Relaxed structures from a DFT study of interstitial Cu in Ga3AlAs4 (P-43m)

They can include metastable forms and reference structures, such as a clean host or a free molecule. Learned potentials proposed many of the starting structures, and made any amorphous part.

A periodic cell (Al6As24CuGa18, charge +1), relaxed in HSE06:
49
Lattice="-5.6712 -5.6712 5.6712 -5.6712 5.6712 5.6712 -5.6712 0 -11.3425" pbc="T T T"
As -7.086 1.403 -7.092
Ga -8.505 -2.805 -5.674
Al -5.671 -0.001 -5.667
Ga -8.502 2.807 -5.674
As -7.075 -1.42 -4.25
As -9.92 1.405 -4.254
As -9.953 -4.228 -4.228
Ga -11.296 2.885 -2.889
Ga -11.386 -2.785 -2.788
Ga -8.496 -0.006 -2.841
Ga -2.834 -0.008 -2.831
Ga -5.612 2.781 -2.784
As -7.075 -4.244 -1.418
As -9.908 -1.413 -1.411
As -4.254 -1.414 -1.416
As -12.729 1.44 -1.449
As -7.094 1.407 -1.411
As -9.922 4.254 -1.406
Ga -8.496 -2.838 0.001
Cu -14.17 -0.008 0.003
Al -11.315 0.005 0.001
Al -5.669 -0.005 -0.001
Al -0.021 0.005 -0.006
Ga -8.503 2.831 0
As -9.911 -4.265 1.407
As -12.723 -1.444 1.443
As -7.085 -1.415 1.413
As -1.429 -1.414 1.407
As -9.919 1.421 1.42
As -4.243 1.409 1.408
As -7.092 4.266 1.405
Ga -5.68 -2.834 2.83
Ga -8.503 -0.006 2.825
Ga -2.842 -0.006 2.835
Ga -11.33 2.837 2.836
Ga -5.725 2.782 2.782
Ga -14.169 0.004 2.869
As -7.09 -4.252 4.246
As -4.262 -1.419 4.245
As -4.281 4.23 4.224
As -9.914 -1.404 4.262
As -7.096 1.405 4.261
Ga -8.505 -2.841 5.665
Al -11.339 0.004 5.67
Al -5.664 0 5.663
Ga -8.513 2.833 5.662
As -7.086 -1.416 7.072
As -9.934 1.429 7.085
Ga -8.511 0.004 8.466

A periodic cell (Al6As24CuGa18, net moment 1 μB), relaxed in HSE06:
49
Lattice="-5.6712 -5.6712 5.6712 -5.6712 5.6712 5.6712 -5.6712 0 -11.3425" pbc="T T T"
Ga -8.495 -0.013 -8.514
As -7.082 1.408 -7.095
Ga -8.503 -2.797 -5.676
Al -5.668 0.003 -5.672
Ga -8.503 2.82 -5.675
As -9.921 1.407 -4.254
As -4.226 1.389 -4.254
As -9.951 -4.207 -4.223
As -7.077 -1.407 -4.246
Ga -11.304 2.904 -2.888
Ga -11.376 -2.761 -2.789
Ga -5.655 -2.826 -2.834
Ga -8.512 -0.013 -2.832
Ga -2.807 -0.014 -2.832
Ga -5.626 2.75 -2.782
As -12.729 1.459 -1.456
As -7.07 -4.238 -1.416
As -9.922 -1.403 -1.383
As -4.246 -1.413 -1.419
As -7.102 1.389 -1.397
As -9.913 4.276 -1.419
Ga -8.5 -2.842 0.009
Al -16.995 0.011 -0.007
Cu -14.171 -0.008 0.004
Al -11.356 0.009 0.004
Al -5.668 -0.009 -0.003
Ga -8.513 2.827 -0.005
As -7.09 -1.411 1.412
As -1.416 -1.403 1.38
As -9.939 1.423 1.417
As -4.235 1.387 1.394
As -7.082 4.233 1.401
As -12.716 -1.456 1.454
Ga -5.684 -2.826 2.829
Ga -14.161 0.012 2.846
Ga -8.528 -0.011 2.826
Ga -5.707 2.752 2.78
As -4.262 -1.406 4.242
As -4.289 4.22 4.215
As -7.071 -4.249 4.251
As -9.923 -1.435 4.265
As -7.109 1.39 4.253
Ga -8.497 -2.846 5.671
Al -11.341 -0.004 5.669
Al -5.669 0.002 5.671
Ga -8.509 2.83 5.656
As -7.098 -1.397 7.085
As -9.942 1.437 7.081
Ga -8.521 0.014 8.486

A periodic cell (Al6As24CuGa18, charge -1), relaxed in HSE06 with forces of up to 0.14 eV/Å left:
49
Lattice="-5.6712 -5.6712 5.6712 -5.6712 5.6712 5.6712 -5.6712 0 -11.3425" pbc="T T T"
As -7.14 1.415 -7.12
Ga -8.561 -2.856 -5.741
Al -5.69 0.019 -5.717
Ga -8.536 2.835 -5.695
As -7.063 -1.485 -4.352
As -9.964 -4.257 -4.299
As -4.301 1.44 -4.273
As -9.979 1.451 -4.315
Ga -8.481 -0.07 -2.973
Cu -11.536 2.975 -3.01
Ga -11.375 -2.871 -2.864
Ga -5.682 -2.838 -2.852
Ga -2.881 0.056 -2.838
Ga -5.701 2.848 -2.841
Ga -10.135 1.649 -1.676
As -7.108 -4.246 -1.451
As -9.954 -1.449 -1.461
As -4.307 -1.38 -1.452
As -12.83 1.457 -1.503
As -9.978 4.302 -1.482
As -7.124 1.43 -1.442
Ga -8.543 -2.85 -0.037
Al -11.407 0.013 -0.032
Al -5.704 0.031 -0.022
Al -0.07 0.031 -0.048
Ga -8.498 2.942 0.044
As -1.491 -1.329 1.337
As -12.789 -1.425 1.403
As -7.134 -1.393 1.369
As -9.94 1.421 1.429
As -4.317 1.471 1.394
As -7.081 4.341 1.451
Ga -5.697 -2.795 2.781
Ga -14.204 0.016 2.801
Ga -8.52 0.016 2.837
Ga -2.887 0.026 2.765
Ga -5.711 2.868 2.842
As -7.116 -4.189 4.207
As -9.957 -1.393 4.241
As -4.296 -1.386 4.213
As -4.294 4.273 4.245
As -7.123 1.441 4.257
Ga -8.538 2.913 5.643
Ga -8.538 -2.808 5.654
Al -11.357 0.043 5.651
Al -5.702 0.005 5.654
As -9.941 1.452 7.049
As -7.116 -1.409 7.078
Ga -8.554 0.004 8.484

A periodic cell (Al6As24CuGa18, charge +1), relaxed in DD-RSH-CAM:
49
Lattice="-5.6712 -5.6712 5.6712 -5.6712 5.6712 5.6712 -5.6712 0 -11.3425" pbc="T T T"
As -7.083 1.396 -7.091
Ga -8.505 -2.795 -5.675
Al -5.668 0.002 -5.664
Ga -8.503 2.797 -5.674
As -7.073 -1.413 -4.252
As -9.925 1.397 -4.257
As -4.241 1.406 -4.265
As -9.961 -4.226 -4.226
Ga -11.293 2.885 -2.888
Ga -11.388 -2.785 -2.787
Ga -8.494 -0.004 -2.837
Ga -2.834 -0.008 -2.833
Ga -5.611 2.78 -2.783
As -9.911 -1.412 -1.411
As -4.255 -1.414 -1.417
As -12.719 1.443 -1.449
As -7.086 1.404 -1.406
As -9.925 4.258 -1.402
Ga -8.496 -2.836 0.003
Cu -14.171 -0.008 0.003
Al -11.303 0.007 0.004
Al -5.668 -0.011 -0.002
Al -0.034 0.008 -0.007
Ga -8.502 2.831 -0.002
As -12.713 -1.448 1.445
As -7.082 -1.414 1.412
As -1.425 -1.413 1.406
As -9.917 1.423 1.423
As -4.249 1.405 1.401
As -7.091 4.264 1.404
Ga -5.676 -2.832 2.829
Ga -8.503 -0.009 2.827
Ga -2.843 -0.004 2.83
Ga -11.333 2.839 2.837
Ga -5.724 2.781 2.78
Ga -14.168 0.004 2.877
As -7.09 -4.249 4.244
As -4.264 -1.411 4.247
As -4.292 4.226 4.223
As -9.917 -1.405 4.264
As -12.742 1.425 4.261
As -7.096 1.407 4.26
Ga -8.506 -2.84 5.666
Al -11.341 -0.001 5.67
Al -5.67 0.002 5.66
Ga -8.513 2.835 5.662
As -7.083 -1.414 7.069
As -9.938 1.425 7.077
Ga -8.513 0.004 8.46

A periodic cell (Al6As24CuGa18, net moment 1 μB), relaxed in DD-RSH-CAM:
49
Lattice="-5.6712 -5.6712 5.6712 -5.6712 5.6712 5.6712 -5.6712 0 -11.3425" pbc="T T T"
As -7.079 1.4 -7.092
Ga -8.504 -2.788 -5.676
Al -5.667 0.004 -5.669
Ga -8.503 2.81 -5.675
As -9.926 1.4 -4.258
As -4.23 1.393 -4.257
As -9.959 -4.21 -4.221
As -7.075 -1.403 -4.249
Ga -11.294 2.906 -2.89
Ga -11.385 -2.761 -2.786
Ga -5.66 -2.828 -2.831
Ga -8.509 -0.009 -2.833
Ga -2.814 -0.011 -2.83
Ga -5.616 2.752 -2.777
As -12.719 1.457 -1.456
As -7.069 -4.243 -1.408
As -9.923 -1.403 -1.391
As -4.25 -1.415 -1.418
As -7.093 1.391 -1.397
As -9.917 4.273 -1.409
Ga -8.5 -2.841 0.008
Cu -14.172 -0.01 0.004
Al -11.338 0.009 0.006
Al -5.668 -0.011 -0.003
Ga -8.507 2.826 -0.003
As -7.086 -1.414 1.411
As -1.414 -1.404 1.388
As -9.935 1.426 1.42
As -4.243 1.39 1.394
As -7.085 4.242 1.402
As -12.707 -1.457 1.455
Ga -5.679 -2.827 2.826
Ga -8.522 -0.009 2.824
Ga -2.827 -0.01 2.828
Ga -5.716 2.754 2.775
Ga -14.162 0.008 2.858
As -7.074 -4.246 4.248
As -4.264 -1.402 4.245
As -4.298 4.218 4.214
As -9.922 -1.426 4.265
As -7.106 1.394 4.254
Al -5.67 -5.661 5.663
Ga -8.503 -2.846 5.668
Al -11.341 -0.006 5.669
Al -5.672 0.002 5.667
Ga -8.509 2.831 5.657
As -7.093 -1.4 7.077
As -9.943 1.431 7.074
Ga -8.519 0.01 8.475

A periodic cell (Al6As24CuGa18, charge -1), relaxed in DD-RSH-CAM with forces of up to 0.11 eV/Å left:
49
Lattice="-5.6712 -5.6712 5.6712 -5.6712 5.6712 5.6712 -5.6712 0 -11.3425" pbc="T T T"
As -7.134 1.414 -7.11
Ga -8.561 -2.858 -5.745
Al -5.69 0.011 -5.717
Ga -8.535 2.831 -5.685
As -7.057 -1.496 -4.358
As -9.962 -4.254 -4.297
As -9.966 1.424 -4.311
As -4.31 1.437 -4.282
Ga -8.466 -0.085 -2.972
Cu -11.568 3.005 -3.042
Ga -11.374 -2.869 -2.859
Ga -2.882 0.064 -2.84
Ga -5.701 2.842 -2.834
Ga -10.156 1.665 -1.694
As -9.954 -1.44 -1.458
As -4.311 -1.377 -1.46
As -12.824 1.433 -1.486
As -9.963 4.296 -1.462
As -7.108 -4.251 -1.449
As -7.133 1.428 -1.439
Ga -8.541 -2.846 -0.035
Al -11.409 0 -0.02
Al -5.708 0.032 -0.03
Ga -8.484 2.943 0.059
As -1.516 -1.29 1.303
As -12.784 -1.433 1.409
As -7.121 -1.391 1.367
As -9.938 1.414 1.418
As -4.329 1.469 1.388
As -7.072 4.349 1.46
Ga -5.695 -2.794 2.778
Ga -14.204 0.011 2.801
Ga -8.518 0.008 2.834
Ga -2.893 0.04 2.769
Ga -11.351 2.824 2.815
Ga -5.708 2.871 2.848
As -7.114 -4.183 4.21
As -9.966 -1.387 4.248
As -4.298 -1.381 4.212
As -7.12 1.436 4.255
As -4.293 4.274 4.257
Al -5.736 -5.624 5.616
Ga -8.542 2.912 5.633
Ga -8.542 -2.805 5.657
Al -11.355 0.047 5.659
Al -5.703 0.002 5.656
As -7.112 -1.411 7.075
As -9.934 1.452 7.051
Ga -8.551 -0.004 8.485

A periodic cell (Al6As24CuGa18, charge -1), relaxed in r2SCAN with forces of up to 0.18 eV/Å left:
49
Lattice="-5.6712 -5.6712 5.6712 -5.6712 5.6712 5.6712 -5.6712 0 -11.3425" pbc="T T T"
As -7.141 1.415 -7.119
Ga -8.565 -2.851 -5.737
Al -5.694 0.015 -5.715
Ga -8.532 2.841 -5.691
As -9.962 -4.259 -4.298
As -7.073 -1.478 -4.344
As -9.971 1.448 -4.32
As -4.303 1.436 -4.269
Ga -8.487 -0.067 -2.959
Cu -11.559 2.993 -3.027
Ga -11.375 -2.877 -2.864
Ga -5.684 -2.835 -2.858
Ga -2.879 0.052 -2.839
Ga -5.703 2.853 -2.844
Ga -10.161 1.67 -1.697
As -9.951 -1.463 -1.46
As -4.308 -1.382 -1.452
As -12.841 1.455 -1.498
As -9.971 4.306 -1.479
As -7.103 -4.245 -1.45
As -7.116 1.429 -1.444
Ga -8.54 -2.854 -0.03
Al -11.389 0.021 -0.043
Al -5.704 0.03 -0.019
Al -0.066 0.03 -0.046
Ga -8.5 2.926 0.039
As -1.497 -1.324 1.335
As -12.778 -1.411 1.393
As -7.128 -1.398 1.377
As -9.938 1.42 1.437
As -4.315 1.474 1.396
As -7.088 4.333 1.445
Ga -5.694 -2.802 2.782
Ga -14.198 0.018 2.799
Ga -8.515 0.015 2.841
Ga -2.89 0.026 2.769
Ga -5.713 2.872 2.837
As -7.112 -4.194 4.207
As -9.955 -1.396 4.242
As -4.299 -1.386 4.213
As -4.295 4.27 4.244
As -7.12 1.449 4.258
Ga -8.54 2.911 5.646
Ga -8.534 -2.81 5.653
Al -11.356 0.038 5.654
Al -5.705 0.007 5.656
As -7.114 -1.414 7.077
As -9.937 1.448 7.051
Ga -8.551 -0.002 8.483

A periodic cell (Al6As24CuGa18, net moment 1 μB), relaxed in DD-RSH-CAM:
49
Lattice="-5.6712 -5.6712 5.6712 -5.6712 5.6712 5.6712 -5.6712 0 -11.3425" pbc="T T T"
Ga -8.561 0.072 -8.451
As -7.069 1.416 -7.068
Ga -8.507 -2.841 -5.671
Al -11.336 -0.007 -5.674
Al -5.661 -0.001 -5.654
Cu -11.345 2.837 -5.657
Ga -8.47 2.839 -5.663
As -9.922 -4.257 -4.251
As -12.744 -1.421 -4.266
As -7.067 -1.431 -4.263
As -9.88 1.372 -4.218
Ga -11.342 -2.843 -2.84
Ga -8.45 -0.075 -2.778
Ga -2.848 0.009 -2.846
Ga -11.326 2.847 -2.809
As -15.562 -1.374 -1.447
As -9.939 -1.431 -1.402
As -4.261 -1.391 -1.422
As -12.744 1.427 -1.413
As -7.077 1.414 -1.407
As -9.915 4.283 -1.407
Ga -8.503 -2.838 -0.003
Al -11.333 0 -0.001
Al -5.678 -0.003 -0.002
Ga -8.507 2.841 -0.003
As -9.931 -4.248 1.415
As -12.753 -1.387 1.42
As -7.07 -1.434 1.401
As -9.925 1.407 1.403
As -4.269 1.425 1.406
As -7.099 4.28 1.403
As -1.453 -1.368 1.451
Ga -11.354 -2.829 2.828
Ga -5.67 -2.847 2.837
Ga -8.552 -0.075 2.781
Ga -14.162 0.015 2.846
Ga -11.325 2.835 2.835
Ga -5.68 2.85 2.8
As -7.121 1.376 4.214
As -7.094 -4.257 4.252
As -9.944 -1.432 4.263
As -4.26 -1.427 4.26
As -12.744 1.421 4.255
Al -5.673 -5.642 5.671
Ga -8.503 -2.837 5.67
Al -11.347 -0.001 5.658
Ga -8.535 2.843 5.658
As -9.935 1.42 7.072
Ga -8.456 0.061 8.454
